Calculated properties

## β-Ga2O3, +3% [010] uniaxial strain
PBEsol results
longest distance from O to its first shell of neighbours: 2.119 Å
mean transverse strain: -0.821 %

## ordered In0.5Ga1.5O3 (Cm), +0.75% [010] uniaxial strain
PBE results
longest distance from O to its first shell of neighbours: 2.225 Å
mean transverse strain: -0.223 %

## TiSiO4 (Cmmm), +3% [001] uniaxial strain
PBEsol results
longest distance from O to its first shell of neighbours: 1.978 Å
mean transverse strain: -0.904 %

## CdZnMn4O8 (F222), +3% biaxial strain in the (001) plane
PBEsol results
longest distance from O to its first shell of neighbours: 2.179 Å
strain normal to the (001) plane: -4.668 %

## Si2COS (Cc), -2.4% [010] uniaxial strain
PBEsol results
longest distance from O to its first shell of neighbours: 1.664 Å
mean transverse strain: 0.232 %

## ScTaO4 (P2_1), -0.5% [100] uniaxial strain
PBE results
longest distance from O to its first shell of neighbours: 2.242 Å
mean transverse strain: 0.134 %

## α-Zn3V2O8, (100)-plane biaxial strain: +1.6%
r2SCAN results
longest distance from O to its first shell of neighbours: 2.203 Å
strain normal to the (100) plane: -1.502 %

## ordered Hf0.5Zr0.5O2 (P2_1), (001)-plane biaxial strain: -3.6%
PBEsol results
longest distance from O to its first shell of neighbours: 2.282 Å
strain normal to the (001) plane: 3.813 %

## GaAlO3 (Cm), (100)-plane biaxial strain: +0.75%
PBEsol results
longest distance from O to its first shell of neighbours: 2.059 Å
strain normal to the (100) plane: -0.881 %

## LaB3O6 (C2/c), +1.2% biaxial strain in the (001) plane
PBEsol results
longest distance from O to its first shell of neighbours: 1.491 Å
strain normal to the (001) plane: -1.181 %

## Pb3TiZr2O9 (Cmmm), at a pressure of 12 GPa
r2SCAN results
longest distance from O to its first shell of neighbours: 2.120 Å
change in volume: -6.167 %

## HfZr2TiO8 (P2), at a pressure of 3 GPa
PBEsol results
longest distance from O to its first shell of neighbours: 2.146 Å
change in volume: -1.566 %